formula & system & theory & remark & result \\
\hline
S segregating to the (21$\bar{3}$1) twin boundary of hexagonal close-packed Ru & substituting for Ru 1.3 Å from the boundary plane, one solute atom per 0.93 nm² & DFT-r2SCAN & this method missed its lab check & segregation energy relative to a substitutional site in bulk Ru (negative = favorable segregation) -2.14 eV \\
Cr at the coincidence interface of Ru(0001) with O-terminated α-quartz SiO2(0001) & one solute atom per 0.82 nm², matched at 13:4 surface cells, rotated by 13.9°, SiO2 strained by -0.9% and -0.9% & DFT-PBEsol & not checked against measurements; an idealized interface, with no sites tried inside the SiO2 & E$_{seg}$,min (from a bulk Ru substitutional site, negative if bound) -0.90 eV \\
Ta at the coincidence interface of Ru(0001) with N-terminated WC-type TaN(0001) & one solute atom per 1.01 nm², matched at 16:13 surface cells, rotated by 13.9°, TaN strained by 2.2% and 2.2% & DFT-PBEsol & not checked against measurements; an idealized interface, with no sites tried inside the TaN & E$_{seg}$,min (from a bulk Ru substitutional site, negative if bound) -1.84 eV \\